Computed values

With PET-OMat-S (machine-learned potential), we obtain for c-zirconium(IV) nitride in I-43d, no. 220 (biaxially strained by +1% in the (110) plane, cell otherwise fixed) (remark: without LO-TO splitting) a top zone-centre optical mode of 628 1/cm.
Calculations on Mg2KInS4 in I-42m, no. 121 with r²SCAN+D4 yield a calculated E_gap of 2.97 eV.
With PBEsol, we obtain for RuBiSe in P21/c, no. 14 an E_form of -0.27 eV/atom.
Calculations on Mg6Ga2N in Fm-3m, no. 225 with WC (remark: without LO-TO splitting) yield a top zone-centre optical mode of 477 1/cm.